an O vacancy near the interface of amorphous SiO2 on amorphous InGaZnO4 (model 2), 5.7 Å into the amorphous SiO2 from interface 2
functional: HISS
remark: one site in one model; shallow levels aren't counted; includes a wider rearrangement of the stack
stable charge across the gap of amorphous InGaZnO4: 2 e